DFT results

Task: estimate the DFT (r2SCAN) result for a neutral nickel monovacancy (VNi) in hexagonal Sc₂Ni₃Si (P6₃/mmc, No. 194) (36-atom supercell).
Answer: mean outward relaxation of the nearest neighbours around the defect 0.011 Å and maximum host-atom displacement 0.050 Å

Task: estimate the DFT (r2SCAN) result for a neutral platinum monovacancy (VPt) in orthorhombic Pt₂B (Fddd, No. 70) (24-atom supercell).
Answer: mean outward relaxation of the nearest neighbours around the defect 0.231 Å and maximum host-atom displacement 0.599 Å

Q: What does DFT (r2SCAN) give for a neutral arsenic-on-lead antisite defect (AsPb) (3-fold site) in rhombohedral Pb₂AsI (R3m, No. 160) (28-atom supercell)?
A: The mean outward relaxation of the nearest neighbours around the defect is -0.098 Å and the maximum host-atom displacement is 0.121 Å.

Q: What does DFT (r2SCAN) give for a neutral tungsten monovacancy (VW) (site 1 of 2) in hexagonal W₃Cr₂N₅ (P6̄m2, No. 187) (40-atom supercell)?
A: The mean outward relaxation of the nearest neighbours around the defect is 0.049 Å and the maximum host-atom displacement is 0.131 Å.

Task: estimate the DFT (r2SCAN) result for a neutral calcium-on-aluminum antisite defect (CaAl) (next to 6 Al and 4 Ni) in orthorhombic CaNi₅Al₇ (Imm2, No. 44) (26-atom supercell).
Answer: mean outward relaxation of the nearest neighbours around the defect 0.112 Å and maximum host-atom displacement 0.215 Å

Task: estimate the DFT (r2SCAN) result for a neutral Ni vacancy in LaScNiP2 (P63mc) (30-atom cell).
Answer: mean outward relaxation of the nearest neighbours around the defect -0.005 Å and maximum host-atom displacement 0.148 Å

Task: estimate the r2SCAN+D3(BJ) result for a neutral sulfur monovacancy (VS) (site 3 of 7) in trigonal ZrSn₃S₇Te (P3m1, No. 156) (36-atom supercell).
Answer: mean outward relaxation of the nearest neighbours around the defect 0.074 Å and maximum host-atom displacement 0.659 Å

Task: estimate the DFT (r2SCAN) result for a neutral tantalum-on-tungsten antisite defect (TaW) in monoclinic TaW₂MoSi₈ (C2/m, No. 12) (36-atom supercell).
Answer: mean outward relaxation of the nearest neighbours around the defect 0.014 Å and maximum host-atom displacement 0.020 Å

Q: What does DFT-PBEsol give for a neutral calcium monovacancy (VCa) in monoclinic Cs₂CaSe₂ (C2/c, No. 15) (30-atom supercell)?
A: The mean outward relaxation of the nearest neighbours around the defect is 0.224 Å and the maximum host-atom displacement is 0.660 Å.

Task: estimate the DFT (r2SCAN) result for a neutral zinc-on-strontium antisite defect (ZnSr) in hexagonal SrZnOTe (P6₃mc, No. 186) (32-atom supercell).
Answer: mean outward relaxation of the nearest neighbours around the defect -0.403 Å and maximum host-atom displacement 0.408 Å

Q: What does DFT (r2SCAN) give for a neutral strontium monovacancy (VSr) in tetragonal Sr₂Mg₄Sn₃Bi (P4̄m2, No. 115) (30-atom supercell)?
A: The mean outward relaxation of the nearest neighbours around the defect is -0.029 Å and the maximum host-atom displacement is 0.256 Å.

Task: estimate the DFT (r2SCAN) result for a neutral oxygen monovacancy (VO) in tetragonal SrTaNO₂ (I4cm, No. 108) (40-atom supercell).
Answer: mean outward relaxation of the nearest neighbours around the defect -0.008 Å and maximum host-atom displacement 0.084 Å

Q: What does DFT (r2SCAN) give for a neutral iridium-on-platinum antisite defect (IrPt) in cubic Mo₆IrPt (Pm3̄, No. 200) (32-atom supercell)?
A: The mean outward relaxation of the nearest neighbours around the defect is -0.010 Å and the maximum host-atom displacement is 0.010 Å.

Task: estimate the DFT (r2SCAN) result for a neutral barium monovacancy (VBa) in rhombohedral Ba₂Pd₆SnP (R3̄m, No. 166) (30-atom supercell).
Answer: mean outward relaxation of the nearest neighbours around the defect -0.019 Å and maximum host-atom displacement 0.252 Å

Task: estimate the DFT (r2SCAN) result for a neutral arsenic monovacancy (VAs) (site 2 of 4) in tetragonal In₆GaAs₇ (I4̄m2, No. 119) (28-atom supercell).
Answer: mean outward relaxation of the nearest neighbours around the defect -0.128 Å and maximum host-atom displacement 0.754 Å

Task: estimate the DFT (r2SCAN) result for a neutral Ba vacancy (next to 5 Ag and 2 Ga) in Ba4Ag3Ga (Pmm2) (32-atom cell).
Answer: mean outward relaxation of the nearest neighbours around the defect 0.019 Å and maximum host-atom displacement 0.223 Å

Task: estimate the DFT (r2SCAN) result for a neutral barium monovacancy (VBa) (site 2 of 2) in monoclinic Ba₃Zn₄Ge₂ (C2/m, No. 12) (27-atom supercell).
Answer: mean outward relaxation of the nearest neighbours around the defect 0.058 Å and maximum host-atom displacement 0.179 Å

Task: estimate the DFT (r2SCAN) result for a neutral silicon monovacancy (VSi) (site 2 of 3) in tetragonal La₂Pt₃AgSi₄ (P4̄m2, No. 115) (40-atom supercell).
Answer: mean outward relaxation of the nearest neighbours around the defect 0.060 Å and maximum host-atom displacement 0.098 Å

Q: What does r2SCAN+rVV10 give for a neutral tellurium monovacancy (VTe) (next to 2 Mo and 1 W) in orthorhombic WMo₃S₄Te₄ (Pmm2, No. 25) (24-atom supercell)?
A: The mean outward relaxation of the nearest neighbours around the defect is -0.075 Å and the maximum host-atom displacement is 0.088 Å.

Task: estimate the DFT (r2SCAN) result for a neutral O vacancy (site 6 of 8) in TiHf2NbO8 (Pmm2) (24-atom cell).
Answer: mean outward relaxation of the nearest neighbours around the defect 0.005 Å and maximum host-atom displacement 0.035 Å

Q: What does DFT (r2SCAN) give for a neutral Ni vacancy (11-fold site) in Ni6HfGe4 (P-6m2) (33-atom cell)?
A: The mean outward relaxation of the nearest neighbours around the defect is -0.023 Å and the maximum host-atom displacement is 0.183 Å.

Q: What does DFT-PBEsol give for a neutral As vacancy in UAsS (P4/nmm) (24-atom cell)?
A: The mean outward relaxation of the nearest neighbours around the defect is -0.041 Å and the maximum host-atom displacement is 0.095 Å.

Q: What does DFT (r2SCAN) give for a neutral iron monovacancy (VFe) (12-fold site) in rhombohedral YTi₂Fe₉ (R3̄m, No. 166) (36-atom supercell) (remark: doubtful)?
A: The mean outward relaxation of the nearest neighbours around the defect is 0.000 Å and the maximum host-atom displacement is 0.157 Å.

Q: What does DFT (r2SCAN) give for a neutral Rh-on-Au antisite in Mg2RhAu4 (I4/mmm) (28-atom cell)?
A: The mean outward relaxation of the nearest neighbours around the defect is -0.048 Å and the maximum host-atom displacement is 0.079 Å.